Computed values

layered hexagonal AlN co-doped with 8.33 cat% Zn and 8.33 cat% Ti, held flat, clamped to the wurtzite phase's (0001) plane at +2% biaxial strain, one quasi-random Al40Zn4Ti4N48 cell; DFT-PBEsol (remark: not checked against measurements); lattice constant a: 3.207 Å; lattice constant c: 4.360 Å
rutile TiO2 with 3 P for Ti and 1 Li for Ti in 16 formula units, lowest arrangement found, stress-free, space group P1, the ideal rutile cell's axes a ≤ b; DFT (LDA) (remark: not checked against measurements; the rutile cell can't hold a distortion that may lower it); lattice constant a: 4.604 Å; lattice constant b: 4.642 Å; lattice constant c: 2.908 Å; volume per formula unit: 31.01 Å³; largest deviation of a cell angle from 90°: 3.1 degrees
rutile TiO2 with 2 Al for Ti and 1 O vacancy in 8 formula units, lowest arrangement found, (101) film clamped to the lattice of MoO2, space group P1, the ideal rutile cell's axes; r²SCAN+rVV10 (remark: not checked against measurements; the film keeps a shear from its dopants' order); lattice constant a: 4.614 Å; lattice constant b: 4.849 Å; lattice constant c: 2.911 Å
Ce-doped wurtzite ZnO with Ce on 2.08% of cation sites and charge-compensating vacancies on 2.08% of cation sites, stress-free, one quasi-random Zn46CeO48 cell; DFT (LDA) (remark: not checked against measurements); lattice constant a: 3.182 Å; lattice constant c: 5.175 Å
perovskite (BaTiO₃)_8 containing 4 Ba-site Ca and 4 Ti-site Zr, one quasi-random cell, stress-free, space group P1, pseudocubic axes a ≤ b ≤ c; DFT (LDA) (remark: not checked against measurements); lattice constant a: 3.934 Å; lattice constant b: 3.969 Å; lattice constant c: 4.029 Å; volume per formula unit: 62.91 Å³
rock-salt MgO with 4 Be for Mg in 16 formula units, one quasi-random cell, (111) film clamped to the lattice of TiN, space group P1, pseudocubic axes a ≤ b ≤ c; r²SCAN+rVV10 (remark: not checked against measurements; for one orientation of the dopants; the film keeps a shear from its dopants' order); lattice constant a: 4.181 Å; lattice constant b: 4.193 Å; lattice constant c: 4.215 Å
In-doped layered hexagonal GaN (8.33% of cation sites, layers held flat), clamped to the wurtzite phase's (0001) plane at -1% biaxial strain, one quasi-random Ga44In4N48 cell; r²SCAN+rVV10 (remark: not checked against measurements); lattice constant a: 3.175 Å; lattice constant c: 5.265 Å
rocksalt CaO with 8 Ca replaced by Ba in a supercell of 16 formula units, one quasi-random cell, stress-free, space group P1, pseudocubic axes a ≤ b ≤ c; r²SCAN+rVV10 (remark: not checked against measurements); lattice constant a: 5.166 Å; lattice constant b: 5.168 Å; lattice constant c: 5.220 Å; volume per formula unit: 34.84 Å³; largest deviation of a cell angle from 90°: 0.9 degrees